When Bi on Ge's site next to C on Ge's site in diamond-cubic Ge (Fd-3m) (at the measured lattice, charge 0, spin 1/2, about C3v symmetry, nucleus: Ge with 4 Ge at 2.43 to 2.45 Å, 6.61 Å from the atom with the most spin, mean of 3 alike) is calculated with r2SCAN on HSE06 geometries (remark: the isotropic part lacks core polarization), the isotropic hyperfine coupling A<sub>iso</sub> of the ⁷³Ge nucleus is -6.76 MHz and the uniaxial part (A∥ − A<sub>iso</sub>)/2 of the Ge-73 hyperfine tensor is -0.59 MHz.
When Cr<sub>Ge</sub> in argutite (GeO<sub>2</sub>) (charge -1, spin 3/2, about D2h symmetry, nucleus: Ge with 6 O at 1.86 to 1.94 Å, 3.41 Å from the atom with the most spin, mean of 4 alike) is calculated with DD-PBE0 on HSE06 geometries (remark: the isotropic part lacks core polarization), the isotropic hyperfine coupling A<sub>iso</sub> of the ⁷³Ge nucleus is -1.54 MHz and the uniaxial part (A∥ − A<sub>iso</sub>)/2 of the Ge-73 hyperfine tensor is -0.10 MHz.